Zr3GeN (Cmcm), Hf substituting for Zr (14-fold site), 1 in 18 / r²SCAN / density of states within about 0.4 eV of the Fermi energy 0.427 states/eV per atom
NiTa2Se6, Bi substituting for Se (site 2 of 3) in a sheet, 1 in 18 / MS0 / density of states within about 0.4 eV of the Fermi energy 0.245 states/eV per atom
rhombohedral ordered Ba₀.₂₅Ca₀.₇₅Al₂ (#160), neutral Al vacancy (VAl) (site 3 of 4), periodic cell with 48 atoms / optB88-vdW / density of states within about 0.4 eV of the Fermi energy 0.518 states/eV per atom
monoclinic copper germanium telluride (#8) / SG4 / density of states within about 0.4 eV of the Fermi energy 0.237 states/eV per atom
Mg4Ag6InHg (P2/m) / r²SCAN / density of states within about 0.4 eV of the Fermi energy 0.234 states/eV per atom
6H-BaFeO₃, neutral Ba vacancy (VBa) (site 2 of 2), periodic cell with 30 atoms / PBEsol / density of states within about 0.4 eV of the Fermi energy 0.332 states/eV per atom / electron spin polarization in an energy window around EF -4.46 % / M_tot per cell 20.38 μB / maximum atom-resolved spin moment 3.469 μB
orthorhombic Hf₂Nb₂CN₂ (#44), substitutional Ta on the Nb site (TaNb) (5-fold site), x_Ta = 10% / HSE06 / density of states within about 0.4 eV of the Fermi energy 0.309 states/eV per atom
tetragonal Al₄Zr₄Te₃Se (#107) / SCAN+rVV10 / density of states within about 0.4 eV of the Fermi energy 0.646 states/eV per atom
monoclinic Hf₃Ni₂Si₄ (#12), substitutional Ge on the Si site (GeSi) (3-fold site), substitution level 1/12 / HSE06 / density of states within about 0.4 eV of the Fermi energy 0.272 states/eV per atom
tetragonal WNi₁₂Zn₃ (#123), substitutional Co on the Ni site (CoNi) (site 4 of 5), x_Co = 8.33% / HSEsol / density of states within about 0.4 eV of the Fermi energy 0.285 states/eV per atom / electron spin polarization in an energy window around EF -37.30 % / M_tot per cell 4.43 μB / maximum atom-resolved spin moment 1.898 μB
tetragonal YSi₃ (#139), substitutional Mo on the Y site (MoY) (site 2 of 2), x_Mo = 6.25% / r²SCAN / density of states within about 0.4 eV of the Fermi energy 0.333 states/eV per atom
orthorhombic AuAg₂ (#71) / r2SCAN+SOC / density of states within about 0.4 eV of the Fermi energy 0.266 states/eV per atom
ZrNi2Sb (P63/mmc) / r2SCAN+SOC / density of states within about 0.4 eV of the Fermi energy 0.600 states/eV per atom
monoclinic Y₃Pt₂Ni (#11), neutral Pt vacancy (VPt) (next to 2 Ni and 7 Y), periodic cell with 24 atoms / r²SCAN / density of states within about 0.4 eV of the Fermi energy 0.657 states/eV per atom
tetragonal Hf₂Ni₉Al (#123), substitutional Fe on the Ni site (FeNi) (site 3 of 4), substitution level 1/36 / r²SCAN / density of states within about 0.4 eV of the Fermi energy 0.487 states/eV per atom / electron spin polarization in an energy window around EF -27.23 % / M_tot per cell 4.03 μB / maximum atom-resolved spin moment 2.556 μB
hexagonal zirconium(II) oxide, substitutional Co on the Zr site (CoZr) (3-fold site), substitution level 1/18 / r²SCAN / density of states within about 0.4 eV of the Fermi energy 0.219 states/eV per atom